orthorhombic Hf0.5Zr0.5O2 between TiN(111) electrodes, N on O's site (1.4 Å outside the electrode's outer plane that the polarization points away from; nearest its centre are N at 0.0 Å, Ti at 2.1 Å and Ti at 2.1 Å) in a stack by PBEsol on r2SCAN geometries (remark: atoms' shifts narrowly missed their lab check; one small model of the interface; the stack's own moments are left out) → initial-state shift in the 2p binding energy of one titanium atom caused by the defect centered 3.7 Å away 0.02 eV